| Formula | System | Theory | Remark | Base-10 logarithm of the uptake rate on Mo(110) relative to SiOCH at 250 °C | Base-10 logarithm of the uptake rate on Mo(110) relative to SiOCH at 350 °C |
|---|---|---|---|---|---|
| bare Mo(110) versus methylated amorphous SiO2 (a model of SiOCH), with 2.8 Si-CH3 and 1.4 OH per nm² | initial uptake of bis(ethylcyclopentadienyl)ruthenium after the inhibitor ethanol (100 Pa; a full layer wherever it stays), precursor at 10 Pa | transition-state theory on r²SCAN+rVV10 (no better than guessing on published processes) | this method missed its lab check on sticking probabilities; first steps on ideal surfaces, not a film's selectivity; one patch of a glass that a learned potential made; the slab may have a lower form; this approach missed its lab check on selectivity; uptake on Mo(110) is rough; uptake on SiOCH is rough | 9.0 | 6.7 |